the reaction CH3CH2OH* → CH2CH2OH* + H* on Ru(0001) precovered with 1.3 dmpd per nm² (1.59 nm² cell, dmpd: 2,4-dimethylpentadienyl) was studied in r²SCAN+rVV10//rev-vdW-DF2 (remark: the same calculation in rev-vdW-DF2 missed its lab check on clean surfaces' barriers; any barrier to entering the layer is left out), where its transition-state level on the energy profile, with the gas-phase reactant as zero equals -0.24 eV.